Within LAK on r2SCAN geometries, a Zn atom (bonded to 4 O; 3.66 Å from the defect) (the higher in coupling of 2 such) at an O vacancy holding one H (charge -1; as H on metal; the missing O was bonded to 1 In and 2 Zn; nearest metals Zn at 1.7 Å, Zn at 1.9 Å, In at 2.1 Å, Zn at 3.3 Å and Zn at 3.5 Å) in non-crystalline In-Zn oxide of metal composition In:Zn = 1:1 (remark: such values missed their lab check; a learned potential made the glass; it may ionize in a larger cell; metals trap two of the electrons, and in HSE06 such forms are almost never as stable as charge +1) is found to have an electric quadrupole interaction constant C_Q(⁶⁷Zn) of -14.7 MHz.
Within HSE06 on r2SCAN geometries, a Zn atom (bonded to 4 O; 3.08 Å from the defect) at interstitial H (charge -1; as H on metal; nearest metals Zn at 1.7 Å, Ga at 1.7 Å, Ga at 2.7 Å, Zn at 2.8 Å and Zn at 3.1 Å) in non-crystalline Ga-Zn oxide of metal composition Ga:Zn = 1:2 (remark: such values missed their lab check; a learned potential made the glass; usually not the lowest form at this charge) is found to have an electric quadrupole interaction constant C_Q(⁶⁷Zn) of 26.0 MHz.
A Zn atom (bonded to 4 O at 1.91 to 2.11 Å) (the lower in coupling of 2 such) in non-crystalline Ga-Zn oxide of metal composition Ga:Zn = 1:1 (no defects, quench #7) was studied in LAK on r2SCAN geometries (remark: such values missed their lab check; a learned potential made the glass), where its electric quadrupole interaction constant C_Q(⁶⁷Zn) equals 21.6 MHz.
Within LAK on r2SCAN geometries, a Zn atom (bonded to 3 O and 1 H; to 4 O without the defect; 1.73 Å from the defect) at an O vacancy holding one H (charge -1; as H on metal; the missing O was bonded to 1 Ga and 3 Zn; nearest metals Ga at 1.8 Å, Zn at 1.9 Å, Zn at 2.5 Å, Zn at 2.9 Å and Zn at 3.3 Å) in amorphous In-Ga-Zn oxide (In:Ga:Zn = 2:1:3) (remark: such values missed their lab check; a learned potential made the glass; it may ionize in a larger cell; metals trap two of the electrons, and in HSE06 such forms are almost never as stable as charge +1; the sign means little, as η is near 1) is found to have an electric quadrupole interaction constant C_Q(⁶⁷Zn) of -15.0 MHz.
A Zn atom (bonded to 4 O; to 5 O without the defect; 2.56 Å from the defect) at an O vacancy holding two H (charge +2; as one H on metal and a hydroxyl; the missing O was bonded to 4 Zn; nearest metals Zn at 1.7 Å, Zn at 2.0 Å, Zn at 2.2 Å, Zn at 2.6 Å and In at 3.1 Å) in amorphous In-Zn oxide (In:Zn = 1:5) was studied in HSE06 on r2SCAN geometries (remark: such values missed their lab check; a learned potential made the glass; includes a lasting rearrangement of the glass), where its electric quadrupole interaction constant C_Q(⁶⁷Zn) equals -24.3 MHz.
A Zn atom (bonded to 4 O at 1.91 to 2.10 Å) in non-crystalline Ga-Zn oxide of metal composition Ga:Zn = 1:5 (no defects, quench #6) was studied in LAK on r2SCAN geometries (remark: such values missed their lab check; a learned potential made the glass), where its electric quadrupole interaction constant C_Q(⁶⁷Zn) equals 19.3 MHz.
Within r2SCAN with semicore states, a Zn atom (bonded to 4 O at 1.91 to 2.09 Å) (the higher in coupling of 2 such) in non-crystalline Ga-Zn oxide of metal composition Ga:Zn = 2:1 (no defects, quench #3) (remark: such values missed their lab check; a learned potential made the glass) is found to have an electric quadrupole interaction constant C_Q(⁶⁷Zn) of 25.0 MHz.
Within LAK on r2SCAN geometries, a Zn atom (bonded to 4 O; 3.51 Å from the defect) at an O vacancy (charge 0; the missing O was bonded to 2 In and 1 Ga; nearest metals In at 1.7 Å, In at 1.9 Å, Ga at 2.6 Å, Ga at 3.1 Å and Ga at 3.4 Å) in amorphous phase of In-Ga-Zn-O with 3:2:1 cation stoichiometry (remark: such values missed their lab check; a learned potential made the glass) is found to have an electric quadrupole interaction constant C_Q(⁶⁷Zn) of 24.7 MHz.
Within HSE06 on r2SCAN geometries, a Zn atom (bonded to 4 O; 3.09 Å from the defect) at an O vacancy with one H 2.7 Å away (charge -1; as H on metal; the missing O was bonded to 1 In and 3 Zn; the metals nearest to the vacant site are Zn at 1.6 Å, Zn at 1.8 Å, In at 2.0 Å, Zn at 2.2 Å and Zn at 3.1 Å) in amorphous phase of In-Ga-Zn-O with 5:1:6 cation stoichiometry (remark: such values missed their lab check; a learned potential made the glass; it may ionize in a larger cell; metals trap two of the electrons, and in HSE06 such forms are almost never as stable as charge +1) is found to have an electric quadrupole interaction constant C_Q(⁶⁷Zn) of -17.4 MHz.
Within DFT-r2SCAN, a Zn atom (neighbours O at 2.00, 2.00, 2.04 and 2.18 Å; H at 1.88 Å; nearest metal In at 3.14 Å; 1.88 Å from the defect) at two interstitial H from a split H2 (charge 0; as one H on metal and a hydroxyl; the metals nearest to either H are Zn at 1.9 Å, In at 1.9 Å, Ga at 2.4 Å, In at 2.5 Å and Zn at 3.2 Å) in reduced-density amorphous InGaZnO<sub>4</sub> (ρ = 4.75 g cm⁻³) (remark: such values missed their lab check; a learned potential made the glass) is found to have an electric quadrupole interaction constant C_Q(⁶⁷Zn) of 12.3 MHz and an asymmetry parameter η of the electric field gradient tensor of 0.61.
A Zn atom (with a share of the trapped electrons; neighbours O at 1.91, 1.97 and 2.05 Å; nearest metal In at 2.52 Å; 4.36 Å from the defect) at interstitial H (charge -1; as a hydroxyl; nearest metals In at 2.4 Å, In at 2.7 Å, In at 2.7 Å, In at 3.0 Å and Ga at 3.2 Å) in amorphous phase of In-Ga-Zn-O with 3:1:1 cation stoichiometry was studied in DFT-r2SCAN (remark: such values missed their lab check; a learned potential made the glass; the structure isn't a minimum in HSE06; it may ionize in a larger cell; metals trap two of the electrons, and in HSE06 such forms are almost never as stable as charge +1), where its electric quadrupole interaction constant C_Q(⁶⁷Zn) equals -17.0 MHz and its asymmetry parameter η of the electric field gradient tensor equals 0.47.
Within DFT-r2SCAN, a Zn atom (bonded to 5 O; 3.99 Å from the defect) at an O vacancy (charge 0; the missing O was bonded to 3 Ga and 1 Zn; nearest metals Ga at 1.4 Å, Ga at 1.8 Å, Ga at 2.4 Å, Zn at 2.5 Å and Ga at 3.7 Å) in amorphous phase of In-Ga-Zn-O with 1:4:1 cation stoichiometry (remark: such values missed their lab check; a learned potential made the glass) is found to have an electric quadrupole interaction constant C_Q(⁶⁷Zn) of 16.1 MHz and an asymmetry parameter η of the electric field gradient tensor of 0.85.